Calculated properties

- trigonal Ge$_{7}$Si$_{5}$ (P3m1), P-on-Si substitution (site 4 of 5), 1-in-15 replacement: DFT-PBE (remark: doubtful) net spin magnetization integrated over the cell 0.364 μB, maximum spin magnetic moment on a single atom 0.023 μB
- trigonal Ge$_{3}$Si (P3m1), Al-on-Si substitution (site 2 of 2), 1-in-8 replacement: PET-OMat-S (machine-learned potential) substitutional energy 0.21 eV
- hexagonal AlNbTiC (P-6m2): r²SCAN+rVV10 mean density of states in a window of roughly ±0.4 eV centred on E$_{F}$ 0.335 states/eV per atom
- orthorhombic ZnCuAgPt (Pmm2): PET-MAD-S 1.6 (machine-learned potential) (remark: without LO-TO splitting) highest Γ-point phonon frequency 199 cm^-1
- L12 Ag$_{3}$Au (Pm-3m), Ga-on-Au substitution, 1-in-8 replacement: DFT (r2SCAN) mean density of states in a window of roughly ±0.4 eV centred on E$_{F}$ 0.264 states/eV per atom
- demicheleite-(I) (bismuth sulfide iodide), (010) face, d$_{slab}$ = 6.3 Å: BLYP (remark: doubtful: it includes the strain energy of another functional's geometry) surface energy per unit area 0.27 J m⁻²
- tetragonal NbTiN$_{2}$ (I4$_{1}$/amd), neutral Nb on the Ti site, 32-atom cell, chemical potentials of the pure elements: DFT (r2SCAN) ΔE$_{f}$ 1.65 eV
- orthorhombic Cu2GeSe3 (Imm2), (100) surface, 6.1 Å film: PBE+D3(BJ) work function Φ 5.07 eV
- monoclinic Al$_{3}$GaP$_{3}$As (Cm): DFT (LDA) average volume per atom 20.5 Å³ per atom
- orthorhombic WSiGe (Pmmn), (010) face, d$_{slab}$ = 16.0 Å: PET-OMat-S (machine-learned potential) surface energy per unit area 1.64 J m⁻²
- rhombohedral AlInPAs (R3m), (11-20) face, d$_{slab}$ = 8.1 Å: DFT-PBE conduction band minimum below the vacuum level 4.00 eV
- PtCuAl3 (P3m1), neutral Al-on-Pt antisite, 30-atom cell: DFT-PBE mean density of states in a window of roughly ±0.4 eV centred on E$_{F}$ 0.270 states/eV per atom
- monoclinic Mo$_{2}$W$_{2}$Se$_{3}$Te$_{5}$ (Pm): r²SCAN+rVV10 (remark: doubtful: it includes the strain energy of another functional's geometry) formation energy -0.31 eV atom⁻¹
- triclinic Ga$_{4}$In$_{3}$Al$_{5}$As$_{12}$ (P1): DFT-PBE average volume per atom 24.9 Å³ per atom
- rutile germanium oxide, In-on-Ge substitution, 6.25% In substitution: PBE+D3(BJ) theoretical largest energy gap near the Fermi level 1.556 eV, theoretical ε(lowest unoccupied) − ε(highest occupied) 0.000 eV [experimental value: undoped GeO2 (rutile, P42/mnm): optical gap 5.35 eV (direct-allowed transition)]
- orthorhombic lanthanum scandium oxide (Pnma), neutral Sc vacancy, 40-atom cell, chemical potentials of the pure elements: PET-OMat-S (machine-learned potential) ΔE$_{f}$ 12.94 eV
- tetragonal TlNi$_{2}$S$_{2}$ (I4/mmm), (100) face, d$_{slab}$ = 5.6 Å: DFT-PBEsol work function Φ 4.64 eV
- trigonal Zn$_{3}$MgS$_{2}$Se$_{2}$ (P3m1), (11-20) face, d$_{slab}$ = 4.0 Å: PBEsol+D3 theoretical smallest direct gap 3.260 eV
- cubic AlCuRu (F-43m), (110) face, d$_{slab}$ = 4.0 Å: DFT (r2SCAN) nearest-neighbor distance averaged over all atoms 2.422 angstrom, extent of the slab's atomic coordinates along the surface normal 2.862 angstrom, shortest interatomic distance 2.390 angstrom
- triclinic Zn$_{3}$Mg$_{5}$O$_{8}$ (P-1), neutral O vacancy (site 3 of 4), 32-atom cell, chemical potentials of the pure elements: SevenNet-0 (machine-learned potential) ΔE$_{f}$ 5.27 eV
- zinc-blende gallium(III) arsenide (F-43m), (110) face, d$_{slab}$ = 14.1 Å: RPBE IP 4.81 eV [experimental value: ionisation energy 5.5 eV (zinc blende, single crystal, (110) face, cleaved in UHV)]
- orthorhombic Sn$_{2}$Cd$_{3}$Ag$_{3}$ (Pmm2): PBE+D3 mean density of states in a window of roughly ±0.4 eV centred on E$_{F}$ 0.320 states/eV per atom
- B1 lead(II) selenide: HSE03 theoretical E$_{gap}$ 0.56 eV [experimental value: band gap 0.27 eV (cubic, 300 K)]
- rock-salt silver(I) chloride (Fm-3m), (001) face, d$_{slab}$ = 11.1 Å: DFT (r2SCAN) conduction band minimum below the vacuum level 4.13 eV [experimental value: AgCl (Fm-3m): electron affinity 3 eV]